With PBE0-D3(BJ)/SMD//B3LYP-D4 with no outer waters, we obtain for the aqueous conversion of [TaO(C6H4NO2)(OH)3]⁻ (distorted octahedral, singlet, ligand bound by 1 carboxyl O and 1 ring N) to [Ta(C6H4NO2)(OH)5]⁻ (pentagonal bipyramidal, singlet, ligand bound by 1 carboxyl O and 1 ring N) (balanced by liquid water; ligand, in any protonation state: picolinate) (remark: not checked against measurements) a standard free energy change ΔG° at 25 °C of 30.4 kJ/mol. With ωB97M-V/SMD//B3LYP-D4 with no outer waters, we obtain for the aqueous conversion of [Mn(H2PO4)2(H2O)4] (octahedral, sextet, ligand bound by 2 phosphoryl O, protonated at phosphoryl O ×4) to [Mn(H2PO4)2(H2O)3] (trigonal bipyramidal, sextet, ligand bound by 2 phosphoryl O, protonated at phosphoryl O ×4) (balanced by liquid water; ligand, in any protonation state: phosphate) (remark: not checked against measurements) a standard free energy change ΔG° at 25 °C of 17.0 kJ/mol. With r2SCAN-D4/SMD//B3LYP-D4 with no outer waters, we obtain for the aqueous conversion of [Mn(C2H8N2)2(H2O)2]²⁺ (octahedral, sextet, ligand bound by 4 amine N) to [Mn(C2H8N2)2(H2O)]²⁺ (trigonal bipyramidal, sextet, ligand bound by 4 amine N) (balanced by liquid water; ligand, in any protonation state: ethylenediamine) (remark: not checked against measurements) a standard free energy change ΔG° at 25 °C of 8.7 kJ/mol. With ωB97M-V/SMD//B3LYP-D4 with 12 explicit outer waters and a learned potential's vibrations, we obtain for the aqueous conversion of [Ti(C6H4O2)(H2O)4]⁺ (octahedral, doublet, ligand bound by 2 phenolic O) to [Ti(C6H5O2)(OH)(H2O)4]⁺ (octahedral, doublet, ligand bound by 1 phenolic O, protonated at phenolic O) (balanced by liquid water; ligand, in any protonation state: catecholate) (remark: not checked against measurements; unsure by about 10 kJ/mol) a standard free energy change ΔG° at 25 °C of 30.0 kJ/mol. Calculations on the aqueous conversion of [Sn(H2PO4)2(OH)2(H2O)2] (octahedral, singlet, ligand bound by 2 phosphoryl O, protonated at phosphoryl O ×4) to [Sn(H2PO4)(H3PO4)(OH)3(H2O)] (octahedral, singlet, ligand bound by 2 phosphoryl O, protonated at phosphoryl O ×5) (balanced by liquid water; ligand, in any protonation state: phosphate) with ωB97M-V/SMD//B3LYP-D4 with no outer waters (remark: not checked against measurements) yield a standard free energy change ΔG° at 25 °C of 7.0 kJ/mol. With PBE0-D3(BJ)/SMD//B3LYP-D4 with no outer waters, we obtain for the aqueous conversion of [Cd(C2H3O2)(OH)(H2O)3] (distorted trigonal bipyramidal, singlet, ligand bound by 1 carboxyl O) to [Cd(C2H3O2)(OH)(H2O)2] (trigonal bipyramidal, singlet, ligand bound by 2 carboxyl O) (balanced by liquid water; ligand, in any protonation state: acetate) (remark: not checked against measurements) a standard free energy change ΔG° at 25 °C of -5.2 kJ/mol. With ωB97M-V/SMD//B3LYP-D4 with no outer waters, we obtain for the aqueous conversion of [Pd(CH2N5)(CH3N5)(OH)(H2O)] (square planar, singlet, ligand bound by 2 ring N, protonated at ring N) to [Pd(CH2N5)2(H2O)2] (square planar, singlet, ligand bound by 2 ring N) (balanced by liquid water; ligand, in any protonation state: 5-aminotetrazolate) (remark: not checked against measurements) a standard free energy change ΔG° at 25 °C of 2.6 kJ/mol. With PBE0-D3(BJ)/SMD//B3LYP-D4 with no outer waters, we obtain for the aqueous conversion of [Ce(C5H8NO2)(H2O)7]²⁺ (tricapped trigonal prismatic, doublet, ligand bound by 1 amine N and 1 carboxyl O) to [Ce(C5H8NO2)(H2O)8]²⁺ (capped square antiprismatic, doublet, ligand bound by 1 carboxyl O) (balanced by liquid water; ligand, in any protonation state: L-prolinate) (remark: not checked against measurements) a standard free energy change ΔG° at 25 °C of 7.3 kJ/mol. With ωB97M-V/SMD//B3LYP-D4 with 12 explicit outer waters and a learned potential's vibrations, we obtain for the aqueous conversion of [Bi(C2H5O7P2)(H2O)4] (capped trigonal prismatic, singlet, ligand bound by 1 alcohol O and 2 phosphoryl O, protonated at phosphoryl O ×2) to [Bi(C2H5O7P2)(H2O)5] (square antiprismatic, singlet, ligand bound by 3 phosphoryl O, protonated at alcohol O and phosphoryl O) (balanced by liquid water; ligand, in any protonation state: 1-hydroxyethane-1,1-diphosphonate) (remark: not checked against measurements; unsure by about 10 kJ/mol) a standard free energy change ΔG° at 25 °C of 3.0 kJ/mol. With ωB97M-V/SMD//B3LYP-D4 with no outer waters, we obtain for the aqueous conversion of [Ru(C2O4)3]³⁻ (octahedral, doublet, ligand bound by 6 carboxyl O) to [Ru(C2O4)3(H2O)]³⁻ (octahedral, doublet, ligand bound by 5 carboxyl O) (balanced by liquid water; ligand, in any protonation state: oxalate) (remark: not checked against measurements) a standard free energy change ΔG° at 25 °C of 33.1 kJ/mol. Calculations on the aqueous conversion of [Ir(C6H5N3)(OH)(H2O)4]²⁺ (octahedral, singlet, ligand bound by 1 ring N, protonated at ring N) to [Ir(C6H4N3)(H2O)5]²⁺ (octahedral, singlet, ligand bound by 1 ring N) (balanced by liquid water; ligand, in any protonation state: benzotriazole) with r2SCAN-D4/SMD//B3LYP-D4 with no outer waters (remark: not checked against measurements) yield a standard free energy change ΔG° at 25 °C of 8.6 kJ/mol. With PBE0-D3(BJ)/SMD//B3LYP-D4 with no outer waters, we obtain for the aqueous conversion of [Mo(HPO4)(H2O)5]⁺ (octahedral, quartet, ligand bound by 1 phosphoryl O, protonated at phosphoryl O) to [Mo(HPO4)(H2O)4]⁺ (octahedral, quartet, ligand bound by 2 phosphoryl O, protonated at phosphoryl O) (balanced by liquid water; ligand, in any protonation state: phosphate) (remark: not checked against measurements) a standard free energy change ΔG° at 25 °C of 17.1 kJ/mol. Calculations on the aqueous conversion of [Sc(C6H4O2)(H2O)4]⁺ (octahedral, singlet, ligand bound by 2 phenolic O) to [Sc(C6H4O2)(H2O)5]⁺ (pentagonal bipyramidal, singlet, ligand bound by 2 phenolic O) (balanced by liquid water; ligand, in any protonation state: catecholate) with r2SCAN-D4/SMD//B3LYP-D4 with no outer waters (remark: not checked against measurements) yield a standard free energy change ΔG° at 25 °C of 1.1 kJ/mol. Calculations on the aqueous conversion of [Ce(NO3)(H2O)8]³⁺ (tricapped trigonal prismatic, singlet, ligand bound by 1 O) to [Ce(NO3)(H2O)6]³⁺ (dodecahedral, singlet, ligand bound by 2 O) (balanced by liquid water; ligand, in any protonation state: nitrate) with ωB97M-V/SMD//B3LYP-D4 with no outer waters (remark: not checked against measurements) yield a standard free energy change ΔG° at 25 °C of -5.1 kJ/mol. With LC-ωPBE-D3(BJ)/SMD//B3LYP-D4 with no outer waters, we obtain for the aqueous conversion of [Au(C2H6NO)(H2O)2]²⁺ (square planar, singlet, ligand bound by 1 alcohol O and 1 amine N) to [Au(C2H7NO)(OH)(H2O)2]²⁺ (square planar, singlet, ligand bound by 1 amine N, protonated at alcohol O) (balanced by liquid water; ligand, in any protonation state: ethanolamine) (remark: not checked against measurements) a standard free energy change ΔG° at 25 °C of 11.6 kJ/mol. Calculations on the aqueous conversion of [Pb(C2H3O2)2(H2O)] (roughly square pyramidal, singlet, ligand bound by 4 carboxyl O) to [Pb(C2H3O2)2(H2O)2] (pentagonal pyramidal, singlet, ligand bound by 4 carboxyl O) (balanced by liquid water; ligand, in any protonation state: acetate) with PBE0-D3(BJ)/SMD//B3LYP-D4 with no outer waters (remark: not checked against measurements) yield a standard free energy change ΔG° at 25 °C of 14.0 kJ/mol.